DFT results

## AcNbO4 in I4_1/a, element: O
harmonic phonons in HSE06 (as a correction to r2SCAN's) results
one-dimensional root-mean-square displacement of oxygen at 0 K (HSE06): 0.0611 angstrom
one-dimensional root-mean-square displacement of oxygen at 298 K (HSE06): 0.100 angstrom